Q: What does HSE12 give for a (100) slab of PbTe₃ (space group No. 129) (6.7 Å film) (remark: doubtful: it includes the strain energy of another functional's geometry)?
A: The surface energy is 0.23 J/m2.

Q: What does SG4 give for a (112̄0) slab of Ti₄InSnC₂ (space group No. 187) (7.8 Å film) (remark: doubtful: it includes the strain energy of another functional's geometry)?
A: The surface energy is 2.39 J/m2.

Q: What does Hartree-Fock give for Mo substituting for Li in Li2O (space group Fm-3m) (1 in 32)?
A: The net spin moment of the cell is 5 μB and the largest spin moment on one atom is 3.861 μB.

Q: What does PBEsol+D3 give for Li₆Sn₂SiF₁₈ (space group No. 143) (remark: doubtful: it includes the strain energy of another functional's geometry)?
A: The energy of formation is -2.90 eV/atom.